Computed values

tetragonal P4mm PbTiO3 (001) grown on a SrO-terminated SrRuO3(001) bottom electrode and capped with a Pt(001) top electrode, in short circuit, 17 cation planes thick, ending in TiO2, cubic perovskite SrRuO3 and fcc Pt strained to fit the film, abrupt single-domain model by r2SCAN+rVV10 (remark: not checked against measurements) => lower principal strain of the bottom electrode to fit the film (positive if tensile) -1.0 %, higher principal strain of the bottom electrode to fit the film (positive if tensile) -1.0 %, lower principal strain of the top electrode to fit the film (positive if tensile) -1.4 %, higher principal strain of the top electrode to fit the film (positive if tensile) -1.4 %